First-principles data

* clean 2×1-reconstructed Si(001) surface, band of the Si-Si stretch of SiH2 bonded to two Si (mixed with the motion of the slab's own bonds; the higher in wavenumber of 2 such; one mode per cell) at the reacting site after the step SiH2(g) → SiH2* (at the two atoms of one dimer (bare Si and bare Si)), 2.4 nm² supercell: r2SCAN+rVV10 (remark: not checked against measurements; this method's intensities are noisy on Si and Ge, and weak ones by twofold or more; the product may have lower forms) integrated IR absorption intensity per cell, polarised along the surface normal 0.2 km/mol
* β-phase Si3N4 (0001) surface with areal densities of 6.0 NH2/nm² and 6.0 NH/nm², band of the antisymmetric C-H stretch of CH3 bonded to N (the lower in wavenumber of 2 such; 3 modes per cell) at the reacting site after the step N-H* + Hf(NMe2)4 → N-Hf(NMe2)3* + HNMe2, 1.5 nm² supercell: r2SCAN+rVV10 (remark: not checked against measurements; the product may have lower forms) integrated IR absorption intensity per cell, polarised along the surface normal 21 km/mol
* (101) surface of α-cristobalite SiO2 with 4.9 Q³ silanols/nm², band of the C-H stretch of CH bonded to two C (5 modes per cell) at the reacting site after the step O-H* + SiPh(OMe)3 → O-SiPh(OMe)2* + MeOH, 1.6 nm² supercell: PBEsol (remark: not checked against measurements; the product may have lower forms; rough, from few k-points) IR intensity per cell summed over both in-plane directions 18 km/mol
* otherwise H-covered Ge(001)-2×1, with its top layer of Si, band of the bend of SiH bonded to two Ge (the higher in wavenumber of 2 such; one mode per cell) at the reacting site after the step Cl* + H* → HCl(g) (with both atoms from the first of two neighbouring top atoms that aren't dimerised (SiH-Cl and SiH-H); each site atom also has an outer H), 2.6 nm² supercell: PBEsol (remark: not checked against measurements; the product may have lower forms; rough, from few k-points) IR intensity per cell summed over both in-plane directions 1000 km/mol
* diamond(111), with one H on each top C atom, band of the rock of CH3 bonded to Si (mixed with the motion of the slab's own bonds; the higher in wavenumber of 2 such; 3 modes per cell) at the reacting site after the step C-H* + SiMe3(NMe2) → C-SiMe3* + HNMe2, 0.9 nm² cell: PBEsol (remark: not checked against measurements; the product may have lower forms; less sure, as it couples to atoms that were held; rough, from few k-points) IR intensity per cell summed over both in-plane directions 100 km/mol
* AlN(10-10), with one NH2 on each top Al and one H on each top N, band of the antisymmetric Si-C stretch of CH3 bonded to Si (mixed with the rock of CH3 bonded to Si; one mode per cell) at the reacting site after the step N-H* + SiMe3(NMe2) → N-SiMe3* + HNMe2, 0.9 nm² cell: PBEsol (remark: not checked against measurements; the product may have lower forms; rough, from few k-points) IR intensity per cell summed over both in-plane directions 0.3 km/mol
* GaN(0001) slab with its topmost Ga atoms present as 75% Ga–NH2 and 25% Ga–NH3, band of the antisymmetric deformation of NH3 bonded to Ga (mixed with the scissor of NH2 bonded to Ga; 6 modes per cell), 1.0 nm² supercell: PBEsol (remark: not checked against measurements; the slab has an unscreened polarization field) integrated IR absorption intensity per cell, polarised along the surface normal 2.8 km/mol
* clean AlAs(110), band of the bend of AsH bonded to three Al (the lower in wavenumber of 2 such; one mode per cell) at the reacting site after the step AsH2C(CH3)3(g) → AsHC(CH3)3* + H* (at two bonded surface atoms (bare Al and bare As)), 1.4 nm² supercell: r2SCAN+rVV10 (remark: not checked against measurements; the product may have lower forms) integrated IR absorption intensity per cell, polarised along the surface normal 0.0 km/mol